Computed values

Q: What does LDA give for the orthorhombic BaPdZn2(001) surface (Cmcm, #63) (7.6 Å film)?
A: The work function is 3.68 eV.

Q: What does GGA-PBEsol give for the monoclinic TiTa2W2Mo4(100) surface (C2/m, #12) (12.8 Å film)?
A: The work function is 4.34 eV.

Task: estimate the LDA result for the tetragonal Mg4SnSb(101) surface (P4/mmm, #123) (11.8 Å film).
Answer: work function 3.08 eV

Q: What does HSE give for the rhombohedral Ba2Pt6GaAs(11-20) surface (R-3m, #166) (6.7 Å film)?
A: The work function is 4.31 eV.

Task: estimate the r²SCAN result for the orthorhombic PtNi2(010) surface (Cmcm, #63) (11.0 Å film).
Answer: work function 5.26 eV

Q: What does HSE give for the tetragonal Hf2VC3(110) surface (I4/mmm, #139) (4.5 Å film)?
A: The work function is 3.12 eV.

Q: What does HISS give for the (100) surface of Pt2Pd2Ni5 (C2/m) (10.4 Å film)?
A: The work function is 4.53 eV.

Task: estimate the GGA-PBEsol result for the tetragonal Mg4ZnIn5(110) surface (P4/mmm, #123) (8.9 Å film).
Answer: work function 4.01 eV

Task: estimate the LDA result for the trigonal CrTi2MoN4(11-20) surface (P3m1, #156) (7.0 Å film).
Answer: work function 4.05 eV

Task: estimate the SCAN+rVV10 result for the (100) surface of Hf3Si (I4/mmm) (6.2 Å film).
Answer: work function 4.05 eV

Task: estimate the vdW-DF-C09 result for the trigonal Zr4Sb2AsP(11-20) surface (P-3m1, #164) (3.8 Å film).
Answer: work function 4.50 eV

Q: What does r2SCAN+SOC give for the tetragonal MnPd3Al4(110) surface (P4/mmm, #123) (4.2 Å film)?
A: The work function is 4.75 eV.

Task: estimate the r2SCAN+rVV10+SOC result for the (010) surface of Sc6As5Se (C2/m) (5.7 Å film).
Answer: work function 4.03 eV

Q: What does r²SCAN give for the (001) surface of ScNiAl2 (Cmcm) (16.6 Å film)?
A: The work function is 4.04 eV.

Q: What does LDA give for an isolated sheet of monoclinic NiCuS4 (C2/c, #15) (1 layer)?
A: The work function is 5.11 eV.

Task: estimate the MS0 result for the tetragonal MoRh(110) surface (P4/mmm, #123) (11.5 Å film).
Answer: work function 4.45 eV